1. Ga6Hf5 (space group Cmmm), neutral vacant Hf site (site 1 of 3), 44-atom cell: r2SCAN mean radial displacement of the defect's first coordination shell (positive outward) -0.036 Å, max. displacement of host atoms 0.085 Å
2. SnNiFeO4 (space group Imma), neutral Ni-on-Sn antisite, 28-atom cell: HSE06 density of states N(E) averaged over approximately EF ± 0.4 eV 0.032 states/eV per atom, spin polarization around the Fermi energy -99.94 %, maximum atom-resolved spin moment 4.043 μ_B
3. Rb2CaCl2I2 (space group I4/mmm): GW (G0W0 from r2SCAN) theoretical maximum gap around the Fermi energy 6.594 eV, theoretical E_LUMO − E_HOMO 6.594 eV
4. La5P4S (space group I4/mmm): r2SCAN average volume per atom 27.5 Å3/atom
5. Ag5Pt(110) (space group P4/mmm), 4.0 Å film: r2SCAN+SOC (remark: doubtful: it includes the strain energy of another functional's geometry) surface energy 1.22 J m⁻²
6. AlCa3O (space group Pm-3m), Ta on the Ca site, 1 in 24: HSE06 (remark: doubtful) density of states N(E) averaged over approximately EF ± 0.4 eV 0.329 states/eV per atom
7. ScAlGe, (100) film, about 8 Å thick (on the ordered crystal's own axes), with Tl for the outermost Al: HSE06 work function φ 3.05 eV
8. SnAg2Te3(010) (space group Fdd2), 20.3 Å film: PBEsol mean NN distance 2.728 Å, geometric slab thickness excluding atomic radii 18.52 Å, shortest interatomic distance 2.683 Å